* β-Si3N4(0001) covered with NH2 (6.0 nm⁻²) and NH (6.0 nm⁻²), band of the symmetric N-H stretch of weakly hydrogen-bonded NH2 bonded to Hf and Si (one mode per cell) at the reacting site before the step N-HfCl3* + N2H4 → N-HfCl2(NHNH2)* + HCl (earlier: HfCl4 binds at N-H and loses Cl as HCl), cell area 1.5 nm²: r²SCAN+rVV10 average length of the bonds undergoing the stretching vibration 1.014 Å, bond-projected interatomic force constant in Cartesian coordinates 40.5 eV/Å², H···Cl/N H-bond length 2.35 Å
* bare Si(001)-2×1, band of the symmetric Si-C stretch of CH bonded to three Si (mixed with the Si-P stretch of PH2 bonded to Si; one mode per cell) at the reacting site after the step PH3(g) → PH2* + H* (at the two atoms of one dimer (bare Si and bare C)), cell area 2.4 nm²: r²SCAN+rVV10 (remark: the product may have lower forms) average length of the bonds undergoing the stretching vibration 1.960 Å, bond-projected interatomic force constant in Cartesian coordinates 7.7 eV/Å²
* trimethylsilylated α-cristobalite SiO2(101) (2.4 OSiMe3/nm², 2.4 OH/nm²), band of the C-H stretch of CH3 bonded to Si (one mode per cell) at the reacting site after the step O-H* + HfCl4 → O-HfCl3* + HCl, cell area 1.6 nm²: rev-vdW-DF2 (remark: one of several forms of this termination; the product may have lower forms) average length of the bonds undergoing the stretching vibration 1.102 Å
* hydroxylated α-Al2O3(0001) with a bridging OH density of 15.3 nm⁻², band of the Hf-O stretch of O bonded to two Al and Hf (mixed with the Al-O stretch of O bonded to two Al and Hf; one mode per cell) at the reacting site after the step O-H* + HfI4 → O-HfI3* + HI, cell area 1.4 nm²: PBEsol (remark: the product may have lower forms) average length of the bonds undergoing the stretching vibration 1.951 Å
* adsorbate-free Ru(0001), band of the C-C stretch of CH bonded to two C and Ru (mixed with the bend of CH bonded to two C and Ru; the higher in wavenumber of 2 such; one mode per cell) at the reacting site before the step C5H5* + H* → CpH (earlier: CpH dissociates at a bond to H), cell area 1.0 nm²: PBEsol average length of the bonds undergoing the stretching vibration 1.457 Å
* amorphous HfO2 with a surface OH density of 6.7 nm⁻², band of the O-H stretch of weakly hydrogen-bonded OH bonded to two Hf (the higher in wavenumber of 2 such; one mode per cell) at the reacting site before the step O-HfCl3* + H2O → O-HfCl2(OH)* + HCl (earlier: HfCl4 binds at O-H and loses Cl as HCl), cell area 1.2 nm²: r²SCAN+rVV10 (remark: one small patch, and a learned potential made the glass) average length of the bonds undergoing the stretching vibration 0.965 Å, bond-projected interatomic force constant in Cartesian coordinates 47.4 eV/Å², H···O hydrogen-bond length 2.46 Å
* hydroxylated hexagonal La2O3(0001) at a coverage of 10.0 OH per nm², band of the symmetric C-H stretch of CH3 bonded to Si (3 modes per cell) at the reacting site after the step O-H* + SiMe3(NMe2) → O-SiMe3* + HNMe2, cell area 1.2 nm²: rev-vdW-DF2 (remark: one of several forms of this termination; the product may have lower forms) average length of the bonds undergoing the stretching vibration 1.105 Å
* adsorbate-free Ir(111), band of the antisymmetric C-H stretch of CH3 bonded to Ir (2 modes per cell) at the reacting site before the step Me* → CH2* + H* (earlier: Me is adsorbed alone), cell area 1.0 nm²: PBEsol average length of the bonds undergoing the stretching vibration 1.102 Å
* clean AlN(10-10) slab, band of the symmetric C-H stretch of CH3 bonded to N (6 modes per cell) at the reacting site after the step Hf(NMe2)4 → Hf(NMe2)3* + NMe2*, cell area 0.9 nm²: HSE06-D3(BJ) (remark: the product may have lower forms) average length of the bonds undergoing the stretching vibration 1.099 Å
* adsorbate-free Mo(110), band of the B-F stretch of F bonded to B (one mode per cell) at the reacting site before the step F* + BF2* → BF3 (earlier: BF3 dissociates at its bond to F), cell area 1.1 nm²: rev-vdW-DF2 average length of the bonds undergoing the stretching vibration 1.336 Å
* bare amorphous InGaZnO4, band of the symmetric C-H stretch of CH3 bonded to Al (one mode per cell) at the reacting site after the step AlMe2* → AlMe* + Me* (earlier: AlMe3 monomer dissociates at its bond to Me), cell area 1.2 nm²: PBEsol (remark: one small patch, and a learned potential made the glass; the product may have lower forms) average length of the bonds undergoing the stretching vibration 1.104 Å
* Si0.5Ge0.5(100)-(2×1), with one H on each dimer atom, band of the Si-H stretch of SiH bonded to three Ge (one mode per cell) at the reacting site before the step Si-H* + Hf(NEtMe)4 → Si-Hf(NEtMe)3* + HNEtMe, 1.2 nm² cell: PBEsol (remark: one random arrangement of the alloy) average length of the bonds undergoing the stretching vibration 1.506 Å
* (2×1)-reconstructed Ge(100) surface with each dimer atom capped by a single H, band of the Ge-N stretch of N bonded to two C and Ge (mixed with the symmetric N-C stretch of CH3 bonded to N; one mode per cell) at the reacting site after the step Ge-H* + SiMe3(NMe2) → Ge-NMe2* + SiHMe3, cell area 1.3 nm²: r²SCAN+rVV10 (remark: the product may have lower forms) average length of the bonds undergoing the stretching vibration 1.862 Å, bond-projected interatomic force constant in Cartesian coordinates 14.6 eV/Å², portion of the band attributable to the stated motion 61 %